Compound; Space group; Method; Result
Rb3Cu2F7; I4/mmm; DFT-r2SCAN; cell volume per atom 15.3 Å³/atom
AuSbF6; P-1; DFT-r2SCAN; "electric field gradient (EFG) V_zz at antimony nuclei 17.9 ×10²¹ V/m²; quadrupole asymmetry parameter for antimony 0.10; unsigned quadrupole coupling constant (QCC) of Sb 235 MHz; highest ν_NQR(Sb) 70.2 MHz"
Na2PbZnF8; Cmmm; DFT-r2SCAN; conduction-band effective mass 1.10 m_0
Ta2Rh5Al; Pbam; DFT-r2SCAN; "shortest Rh–Al bond length 2.54 angstrom; shortest Ta–Rh bond length 2.65 angstrom"